Formula & Symmetry & Theory & Average Nb-site bond length (6 nearest neighbors) [angstrom] \\
\hline
Nb3ZrN4 & C2/m & DFT (r2SCAN) & 2.240 \\
Zr2NbSnTe8 & P2/m & DFT (PBE) & 2.820 \\
Sr4RhNbO8 & C2/m & DFT (PBEsol) & 1.973 \\
ordered Hf$_{0.5}$Zr$_{0.5}$NbO$_4$ & Cm, monoclinic & DFT (PBE) & 2.061 \\
NbSnS$_4$ & C2/m, monoclinic & rev-vdW-DF2 & 2.486 \\
Nb$_6$CN$_5$ & C2/m, monoclinic & DFT (PBEsol) & 2.200 \\